DFT results

We ran HSE06 on TiMnF6 in P-1 (-2% biaxial strain in the (010) plane) and found that its calculated band gap is 3.41 eV.

When SiCl4 in I-43m (at 2 GPa) is calculated with r²SCAN+D4, the calculated band gap is 6.23 eV.

When Zn2Hg2BeS5 in C2221 is calculated with HSE06, the calculated band gap is 1.78 eV.

We ran BLYP on A15 V3Ge in Pm-3n (+1% uniaxial strain along [110]) and found that its calculated band gap is 0.00 eV. Experiment gives unstrained V3Ge (A15, Pm-3n) a band gap of 0 eV (a metal, no gap).

We ran PBEsol on Ga3Ag5 in C2/m and found that its calculated band gap is 0.00 eV.

We ran r²SCAN on Ge2Si7C in Imm2 (remark: doubtful: the gap is so narrow that the bands may be crossed or inverted) and found that its calculated band gap is 0.12 eV.

When ZrTiS2Se2 in C2/m is calculated with HSE06+D3(BJ), the calculated band gap is 0.45 eV.

We ran HSE06 on ZnCu2SiS2Se2 in Fmm2 (at 8 GPa) and found that its calculated band gap is 2.37 eV.

We ran HSE06 on InB3N4 in Amm2 (+0.75% biaxial strain in the (010) plane) and found that its calculated band gap is 1.99 eV.

We ran optB88-vdW on LiCdInSe3 in Cm and found that its calculated band gap is 1.01 eV.

When Ir8Te5S7 in P1 is calculated with r²SCAN (remark: doubtful: the gap is so narrow that the bands may be crossed or inverted), the calculated band gap is 0.07 eV.

When PbCo2Mn in Fm-3m (-1.5% uniaxial strain along [001]) is calculated with PBEsol+DMFT, the calculated band gap is 0.00 eV.

When WOCl2 in C2/m is calculated with TASK, the calculated band gap is 0.00 eV.

We ran PBEsol+SOC on Zr2NaCl6 in P-31m and found that its calculated band gap is 0.00 eV.

We ran rev-vdW-DF2 on Bi2Al4SeS in I-4m2 and found that its calculated band gap is 0.00 eV.

We ran HSE06 on MoWO6 in P4/nmm and found that its calculated band gap is 0.81 eV.